Q: What does r2SCAN ΔSCF on r2SCAN+rVV10 geometries give for an O atom (in C6H15O3Ti; bonded to C and Ti; one of 2 alike) of the adsorbed product of the step O-Ti(OiPr)3* + H2O → O-Ti(OH)(OiPr)2* + iPrOH (earlier: Ti(OiPr)4 binds at O-H and loses OiPr as iPrOH) on Ta2O5 (amorphous, 4.7 surface OH per nm²) (surface concentration Γ = 0.79 nm⁻²) (remark: not checked against measurements; one small patch, and a learned potential made the glass; the surface is metastable, as it has a lower form; the product may have lower forms)?
A: The core-level O 1s binding-energy shift (relative to O bonded to C and Ti in gaseous Ti(OiPr)4) is -0.78 eV, the initial-state part of the O 1s shift (relative to O bonded to C and Ti in gaseous Ti(OiPr)4) is 0.28 eV and the final-state (screening) part of the O 1s shift (relative to O bonded to C and Ti in gaseous Ti(OiPr)4) is -1.06 eV.

Task: estimate the r2SCAN+rVV10 result for the etch step *TiCl2 + HCl(g) → *TiCl2-Cl + H (on 1 O), where Cl is shared with Ti (HCl splitting its H-Cl bond) on chlorinated rutile TiO2(110) (2.6 terminal Cl/nm², 2.6 bridging Cl/nm²) (site containing one Ti center with initial ligands O (1.83, 1.84, 1.96, 2.01 Å) and Cl (2.47, 2.50 Å), 1.15 nm² slab cell) (remark: includes the strain of a crowded layer; sensitive to the slab's thickness).
Answer: zero-point correction to the adsorption energy before reaction 0.04 eV